Calculated properties

formula & space group & system & method & remark & result & measured \\
\hline
chalcopyrite lithium gallium telluride & - & temperature: 300, grain: 20, mass of: Li, mass: 107.9 & Boltzmann equation in r²SCAN+rVV10, with Li's mass set to 107.9 & - & mean LTC at 300 K and 20 nm grain size from BTE calculations with the r2SCAN meta-GGA after changing one element's atomic mass 0.90 W/m·K & - \\
BeMoTaB & No. 38 & - & phonons alone in r²SCAN, at 300 K & - & electronic mean free path ℓ at T = 300 K calculated with r²SCAN 20.3 nm & - \\
shandite-type Sn₂Ni₃S₂ & No. 166 & - & r2SCAN & - & square root of the Fermi-surface average of v_F² 4.06 10⁵ m/s; ωp,a 3.65 eV; ωp (E ∥ b) 3.65 eV; plasma frequency ωp along c 2.29 eV & - \\
(001) CdCu₂SiSeS₃ surface & No. 8 & - & r2SCAN & - & surface energy γ 0.36 J/m² & - \\
PbCl2-type BaBrCl & Pnma & - & r²SCAN+rVV10 & - & formation enthalpy -2.83 eV atom⁻¹ & - \\
Pt₅Mg₃ & No. 65 & - & r2SCAN & - & formation enthalpy -0.77 eV atom⁻¹ & - \\
InSiS3 & R-3 & - & r2SCAN & - & bulk modulus K 27 GPa & - \\
GaAg₂BS₄ & No. 82 & - & r²SCAN+rVV10 & - & ρ_calc 4.76 g/cm3; energy above the lowest-energy combination of other phases 10 meV atom⁻¹; cohesive energy per atom 3.98 eV atom⁻¹ & - \\
rhombohedral AlBiO₃ & - & - & r²SCAN0 & - & static dielectric constant ε0 36.8 & static permittivity 94.2 (rhombohedral, ceramic, 298 K) \\
ZrVCl6 & P-31c & - & Boltzmann equation in r²SCAN+U+rVV10 & without scattering by spins & r2SCAN+U BTE phonon thermal conductivity κph in the direction of poorest heat conduction at 300 K 0.69 W/m·K; lattice thermal conductivity anisotropy ratio κ_max/κ_min at 300 K (dispersion-corrected r2SCAN+U) 4.22; average lattice thermal conductivity at 300 K from the Boltzmann transport equation with r2SCAN+U 2.16 W/m·K & - \\
Ir₂Mg₃Y₄ & No. 10 & - & LDA & - & bulk modulus K 57 GPa & - \\
TiCu₂Ag₂S₄ & No. 121 & - & PBEsol, with HSE06's band energies & not converged & electron mobility along the c axis of a tetragonal, trigonal or hexagonal crystal 52 cm²/Vs; ambipolar electron-hole mobility 50 cm²/Vs & - \\
Zr₃LiTe₆ & No. 162 & - & rev-vdW-DF2 & - & ρ_calc 6.18 g/cm3; energy above the lowest-energy combination of other phases -1 meV atom⁻¹; Fermi-level density of states 0.39 per eV per atom & - \\
(213̄0) wurtzite gallium nitride surface & No. 186 & - & r2SCAN & - & surface energy γ 1.96 J/m² & - \\
Pd₃Mg₂Sc₃ & No. 99 & spin-orbit: if heavy & r²SCAN with the coupling to phonons & - & Sommerfeld coefficient γ (r2SCAN, SOC-corrected where applicable) 11.91 mJ/(mol K²) & - \\
In₂CdGeSb₄ & No. 121 & - & r²SCAN+rVV10 & - & V/N 32.9 Å³ per atom & - \\